DFT results

- cubic CdSe(110) on a BaSnO$_3$(100) substrate: r2SCAN+rVV10 interfacial work of separation 0.945 J/m^2, shortest distance across the interface 2.29 Å, interface dipole (ID) 1.24 eV
- P21/m HfSe3(101) on Cmc21 Cs2Se3(010): r2SCAN+rVV10 interfacial work of separation 0.287 J/m^2, shortest distance across the interface 3.31 Å, interface dipole (ID) 1.85 eV
- P-6m2 WN(10-12) on P6/mmm YSi2(10-10): r2SCAN+rVV10 interfacial work of separation 3.75 J/m^2, shortest distance across the interface 2.53 Å, Φ(WN) − Φ(YSi$_2$) -0.193 eV
- GeF$_2$(101) on a CdCN$_2$(01-12) substrate: r2SCAN+rVV10 interfacial work of separation 0.349 J/m^2, shortest distance across the interface 2.36 Å, interface dipole (ID) -0.287 eV